Computed values

PBEsol gives Cd substituting for In in zinc indium aluminum oxide (Zn₂InAl₃O₈) (R3̄m) (1/4 substitution) a cell spin magnetic moment of 1 μ_B and a highest spin magnetic moment among all atomic sites of 0.119 μ_B.